First-principles data

[r2SCAN] monoclinic Al7BN8 (Cm), magnesium interstitial (Mg(i)), ordered alloy (remark: may be far off, from a poor partition): Q_Bader(Mg), q = +2 = 1.69 e
[r2SCAN+rVV10] In-doped wurtzite GaN with In on 16.7% of cation sites, (0001) growth plane, +3% biaxial strain, one quasi-random Ga40In8N48 simulation cell, free of domain walls: clamped-ion piezoelectric constant e33 = -0.74 C m⁻², ion-relaxation contribution to e33 = 2.03 C m⁻², C33 at fixed internal atomic coordinates = 389 GPa
[r2SCAN+rVV10] molybdenum-doped tetragonal HfO2 (P42/nmc), 6.25% of cation sites occupied by Mo, with compensating vacancies on 3.12% of cation sites, 0 GPa, Hf29Mo2O64 quasirandom supercell, single configuration (remark: the tetragonal cell is distorted, and is tetragonal only on average): Born effective charge Z* of Mo (average) = 6.11 e, Born effective charge Z* of Hf (average) = 5.28 e, Born effective charge Z* of O (average) = -2.58 e
[optB88-vdW//rev-vdW-DF2] bond cleavage in HCHO* yielding CH2* and O* on the (0001) facet of Ru after preadsorption of 1.9 C5H4Et per nm², lateral cell area: 1.59 nm² (remark: the same calculation in rev-vdW-DF2 missed its lab check on clean surfaces' barriers; any barrier to entering the layer is left out): ETS − E(gas-phase reactant) = -0.44 eV
[HSE06] In-doped, O-deficient tetragonal ZrO2 (P42/nmc) with In on 6.25% of cation sites and compensating vacancies on 1.56% of O sites, 0 GPa, Zr30In2O63 quasirandom supercell, single configuration (remark: not checked against measurements): mean optical dielectric constant = 4.69
[ωB97M-V/SMD//B3LYP-D4] second transition state in the aqueous cleavage of the Si-O bond of Si(OSiH3)3-OH (a cluster model of SiO2) by HF with HCl, 3 further explicit waters, etchant at 1 mol/L, its parts already together, associative path; at this point: H transfer: WBI of the Si–O bond to the leaving group = 0.66, intrinsic atomic orbital (IAO) charge on the Si center = 1.91 e, intrinsic atomic orbital (IAO) charge of the departing oxygen = -0.84 e
[a collision-limit estimate on PBE0-D3(BJ)] gas-phase reaction V(NtBu)(NH2)3 → V(NtBu)(NH2)2 + NH2 (remark: not checked against measurements): log₁₀ of the upper-bound high-pressure-limit rate coefficient in s⁻¹ at 200 °C = -13.7, log₁₀ of the upper-bound high-pressure-limit rate coefficient in s⁻¹ at 300 °C = -8.0, log₁₀ of the upper-bound high-pressure-limit rate coefficient in s⁻¹ at 400 °C = -4.0
[r2SCAN] amorphous In-Ga-Zn oxide (In:Ga:Zn = 5:1:3), O atom (bonded to 3 In and 1 Zn; 3.02 Å from the defect) at an O vacancy holding two H (charge +2; as one H on metal and a hydroxyl; the missing O was bonded to 2 In and 1 Zn; nearest metals In at 2.0 Å, In at 2.1 Å, Zn at 2.3 Å, In at 3.2 Å and Zn at 3.3 Å) (remark: such values missed their lab check; a learned potential made the glass): ¹⁷O QCC (C_Q) = -1.36 MHz, quadrupolar asymmetry parameter ηQ = 0.77
[CCSD(T)//PBE0-D3(BJ)] gas-phase reaction Mo((CH3)3CN)2Cl2 → Mo((CH3)3CN)Cl2 + (CH3)3CN (remark: not checked against measurements; a species has a lower, rearranged form): 298 K enthalpy of reaction = 453.7 kJ/mol
[B3LYP-D4/C-PCM] attack of aqueous HF on Ge(SiH3)2F–H (molecular model of SiGe) with Ge–H bond rupture, associative attack at 1 molar etchant, with 3 more water molecules included explicitly (remark: this method missed its lab check; ωB97M-V's barriers for Ge and SiGe are far above those from measured etch rates): ΔG at 25 °C from the lower to the upper of the two points defining the ωB97M-V barrier = 123.7 kJ/mol
[DD-PBE0 on HSE06 geometries] beta-N4Si3, chromium incorporated on the silicon sublattice (CrSi), charge -1, spin 3/2, about Cs symmetry, nucleus: N with 2 Si at 1.68 Å and 1 Cr at 1.89 Å, 1.89 Å from the atom with the most spin: isotropic ¹⁴N hfcc = -4.44 MHz, axial part b of the ¹⁴N hyperfine interaction (A∥ = a_iso + 2b) = 0.74 MHz, ¹⁴N quadrupole coupling constant e²qQ/h = -1.86 MHz, atomic spin population (Voronoi partitioning) = 0.028 electrons
[HSE06] wurtzite-type AlN with zinc substituted on 25% and hafnium on 25% of the cation sites, single-domain, fully relaxed Al24Zn12Hf12N48 supercell, one special quasi-random structure (remark: the same calculation in r2SCAN+rVV10 missed its lab check): piezoelectric charge coefficient (d33) = 26.1 pm/V, piezoelectric charge coefficient (d31) = -9.0 pm/V, piezoelectric charge coefficient (d15) = -2.9 pm/V, d33,f (clamped film, along c) = 14.50 pm/V
[PBE0-D3(BJ)//ωB97X-D3(BJ)] the gas-phase dissociative electron attachment e⁻ + SiMe(NHMe) → Si(NHMe)⁻ + CH3 (remark: not checked against measurements; a ground state's spin is unsure): Eth (thermochemical, 0 K) = 2.88 eV
[CCSD(T)//ωB97X-D3(BJ)] cleavage of the GaF2(CO)–F bond in gas-phase GaF3(CO) (remark: not checked against measurements): D_0 = 5.56 eV
[harmonic transition-state theory on r2SCAN+rVV10//rev-vdW-DF2] reaction C2H4* → 2 CH2* on Si/Ti-terminated C54-TiSi2(131) (axes a < b < c) (remark: the same calculation in rev-vdW-DF2 missed its lab check on barriers): log10 of the rate constant of the forward reaction in s⁻¹ at 200 °C = -1.2, log10 of the rate constant of the forward reaction in s⁻¹ at 300 °C = 1.4, log10 of the rate constant of the forward reaction in s⁻¹ at 400 °C = 3.2, common logarithm of the rate constant of the back reaction in s⁻¹ per site, at 300 °C and unit coverages = -3.2, log₁₀ of the surface reaction probability per collision from the gas phase at 300 °C = -3.1
[PBE0-D3(BJ) on r2SCAN+rVV10 geometries] Si28B6P4O75 model of BPSG with three B and two P for every 14 Si, reaction B-O + HF → B-F + H-O of one molecule with one B-O bond, for one 1.36 Å B–O bond chosen for a low-energy transition state, attacked B bonded to 3 O, leaving O bonded to 1 B and 1 Si with a bond angle of 139° (remark: not checked against measurements; the glass is a bond-switching model): encounter complex energy relative to the infinitely separated molecule and glass = -0.34 eV
[r2SCAN + Boltzmann transport with a constant mean free path] fluorite-type Ga2Pt, r²SCAN geometry (remark: this method missed its lab check): ordinary Hall effect (OHE) coefficient at 295 K (weak field, negative for electrons) = 0.527 ×10⁻¹⁰ m³/C
[LDA] antipolar orthorhombic (Pbca) HfO2 with Ba on 6.25% of the cation sites and compensating vacancies on 3.12% of the O sites, stress-free, one quasi-random Hf30Ba2O62 cell (remark: not checked against measurements): minimum pseudocubic lattice parameter = 4.943 Å, second-longest pseudocubic lattice parameter = 5.061 Å, largest of the three pseudocubic cell lengths = 5.220 Å
[LDA + Landauer transport] Mn at the Σ5 (210)[001] symmetric tilt grain boundary in fcc Ir, substituting for Ir, 3.03 solute atoms per nm² (remark: the same calculation in r2SCAN missed its lab check on pure metals' clean boundaries; what a magnetic solute adds depends strongly on the functional; may not be converged): solute-induced increase in specific grain boundary resistance = 0.096 fΩ m², resistance–area product (RA) = 0.539 fΩ m², mean reflection coefficient for electrons = 52.7 %, area-normalised Landauer conductance, G/A = 0.9784 ×10¹⁵ S/m²
[scalar-relativistic r2SCAN] isolated neutral Y–Y diatomic system, lowest electronic state found, relative to the separated-atom limit (remark: not checked against measurements): pair interaction energy at an interatomic distance of 2.2 Å = 0.178 eV, pair interaction energy at an interatomic distance of 2.4 Å = -0.655 eV, pair interaction energy at an interatomic distance of 2.6 Å = -1.098 eV
[r2SCAN+rVV10] clean (100) surface of TiC, reaction H2 → H* + H*, slab cell with a surface area of 1.21 nm² (remark: this method missed its lab check on barriers): Ea from the adsorbed state = 0.78 eV, transition-state energy relative to the separated reactants = 0.61 eV
[PBEsol ΔSCF on HSE06 geometries] a-HfO2/a-Al2O3 stack, O atom (bonded to 1 Al at 1.84 Å and 2 Hf at 2.08 to 2.12 Å; 2.8 Å from the defect's centre; 1.7 Å into the amorphous HfO2 from the interface) at an O vacancy (charge +1; spin moment 1 μB; 3.1 Å into the amorphous HfO2 from the interface) in a stack (remark: atoms' shifts narrowly missed their lab check; one small model of the interface; the mean of any spin-split line): O 1s binding energy shift relative to the average inside the defect-free amorphous HfO2 = 0.68 eV
[HSE06] monoclinic HfO2 (P21/c), interstitial Co, charge +2, spin 1/2, about Ci symmetry, nucleus: Hf with 7 O at 2.02 to 2.27 Å, 3.29 Å from the atom with the most spin, mean of 2 alike: atomic spin population (Voronoi partitioning) = 0.000 electrons
[HSE06 on r2SCAN+rVV10 geometries] substitutional F_O defect at the (010) 180° domain wall of Pca2_1 Hf0.5Zr0.5O2, with the tetragonal pattern reversed and the polar layers in register, which is locally Pbca, cations ordered in planes that alternate along c, charge +1, defect at (0.25, 0.75, 0.25) of the non-polar parent's cell, 3-fold O site, one defect per 53 Å² of wall (remark: not checked against measurements; uncorrected for its images' field, which can attract the wall): trapping energy of the defect at the domain wall, positive if attractive = 0.001 eV, absolute value of the defect energy difference between the two domains = 0.001 eV